A Cu interstitial defect in sellaite (magnesium fluoride) was studied in r2SCAN with HSE06 band edges (remark: a lower state may be missing; less sure for a partly filled d or f shell; an unsure finite-size correction; the host's gap may be too narrow), where its double donor level (+1/+2) above Ev equals 3.39 eV and its double donor level (+1/+2) below Ec equals 6.08 eV.
A Ta interstitial defect in cubic boron arsenide (F4̄3m) was studied in DD-RSH-CAM (remark: a lower state may be missing; spin-orbit coupling matters here, and is left out; less sure for a partly filled d or f shell; a charge may not be stable; this method missed its lab check), where its double donor level (+1/+2) above Ev equals 0.08 eV and its double donor level (+1/+2) below Ec equals 1.72 eV.
A N vacancy defect paired with a H interstitial defect in c-boron nitride (most stable configuration of each charge state) was studied in r²SCAN (remark: not checked against measurements), where its donor level (0/+1) above Ev equals 2.92 eV, its linear pressure coefficient of ε(+1/0) − E_VBM equals -4 meV/GPa and its pressure dependence of the (+1/0) level depth below EC, d(EC − ET)/dP equals 8 meV/GPa.
An Al interstitial defect in alpha-antimony(III) telluride was studied in HSE (remark: an unsure finite-size correction; a lower state may be missing; spin-orbit coupling matters here, and is left out; a charge may not be stable; this method missed its lab check), where its transition level (+1/+3) above Ev equals 0.09 eV and its transition level (+1/+3) below Ec equals 0.34 eV.
Within HSE, a Si interstitial defect in polar orthorhombic zirconium dioxide (remark: a lower state may be missing; a charge may not be stable; the host's gap may be too narrow; this method missed its lab check) is found to have a double donor level (+1/+2) above Ev of 4.29 eV, a double donor level (+1/+2) below Ec of 1.24 eV, a donor level (0/+1) above Ev of 4.35 eV and a donor level (0/+1) below Ec of 1.18 eV.
Within r2SCAN with HSE06 band edges, Zn-site Sb in ordered inverse spinel zinc orthostannate (P4₁22) (Wyckoff position 4c, coordinated by 4 O at an average distance of 1.99 Å) (remark: an unsure finite-size correction; a charge may not be stable; the host's gap may be too narrow) is found to have a triple donor level (+2/+3) above Ev of 1.66 eV and a triple donor level (+2/+3) below Ec of 1.61 eV.
Within r2SCAN+rVV10, substitutional Si on the Se site in freestanding 2H-WSe₂ monolayer (remark: such values missed their lab check) is found to have an acceptor level (-1/0) above Ev of 0.86 eV, an acceptor level (-1/0) below Ec of 0.85 eV, a (0/-1) transition level referenced to vacuum of -4.49 eV, a double acceptor level (-2/-1) above Ev of 2.25 eV, a double acceptor level (-2/-1) below Ec of -0.55 eV and a (-1/-2) transition level referenced to vacuum of -3.10 eV.
O-site Cl paired with a H interstitial defect in cuprite (copper(I) oxide) (most stable configuration of each charge state) was studied in HSE (remark: not checked against measurements), where its donor level (0/+1) above Ev equals 0.41 eV, its linear pressure coefficient of ε(+1/0) − E_VBM equals -1 meV/GPa and its pressure dependence of the (+1/0) level depth below EC, d(EC − ET)/dP equals 25 meV/GPa.
Within r2SCAN with HSE06 band edges + a polaron self-interaction correction, Ta-site As in B-tantala (C2/c) (remark: a charge may not be stable; the host's gap is unsure; the carriers probably lie mostly on the host's atoms) is found to have a donor level (0/+1) above Ev of 0.84 eV and a donor level (0/+1) below Ec of 3.90 eV.
Hf-site Re in monoclinic hafnia (P2₁/c) (spin magnetic moments of 0 and 1 μB in charge states +3 and +2, respectively) was studied in HSE, where its triple donor level (+2/+3) above Ev equals 1.21 eV and its triple donor level (+2/+3) below Ec equals 4.50 eV.
Interstitial Na in B-Nb2O5 (C2/c) was studied in r2SCAN with HSE06 band edges + a polaron self-interaction correction (remark: a lower state may be missing; the host's gap is unsure), where its donor level (0/+1) above Ev equals 3.85 eV and its donor level (0/+1) below Ec equals 0.21 eV.
An As interstitial defect in rhombohedral BTO (R3m) was studied in r2SCAN with HSE06 band edges (remark: a lower state may be missing; the host's gap is unsure), where its transition level (+1/+3) above Ev equals 3.06 eV, its transition level (+1/+3) below Ec equals 0.90 eV, its transition level (-1/+1) above Ev equals 3.19 eV and its transition level (-1/+1) below Ec equals 0.77 eV.
Si-site Hg in 4H-silicon carbide (P6₃mc) (most stable configuration of each charge state) was studied in r²SCAN (remark: not checked against measurements), where its double acceptor level (-2/-1) above Ev equals 1.36 eV, its linear pressure coefficient of ε(-1/-2) − E_VBM equals 5 meV/GPa and its pressure dependence of the (-1/-2) level depth below EC, d(EC − ET)/dP equals -2 meV/GPa.
Within r²SCAN, N on O's site in amorphous In-Ga-Zn oxide (In:Ga:Zn = 2:1:3) (at an O site originally bonded to In at 2.05 Å, Zn at 2.16 Å, In at 2.28 Å, In at 2.29 Å) (remark: a learned potential made the glass; not checked against measurements, and a related check on crystals missed; one site in one model) is found to have a transition level (-1/+1) above Ev of 0.70 eV.
In-site Bi in zinc-blende indium phosphide (F4̄3m) was studied in r2SCAN+rVV10 with HSE06 band edges (remark: spin-orbit coupling matters here, and is left out; a charge may not be stable), where its double donor level (+1/+2) above Ev equals 0.19 eV and its double donor level (+1/+2) below Ec equals 1.22 eV.
Within r2SCAN+rVV10, an adatom of Mo on free-standing monolayer MoS2 (2H) under 2% biaxial tension (remark: the same atoms are lower as another defect; such values missed their lab check) is found to have a donor level (0/+1) above Ev of 0.82 eV, a donor level (0/+1) below Ec of 0.47 eV, a (+1/0) transition level referenced to vacuum of -5.19 eV, an acceptor level (-1/0) above Ev of 1.31 eV, an acceptor level (-1/0) below Ec of -0.02 eV and a (0/-1) transition level referenced to vacuum of -4.70 eV.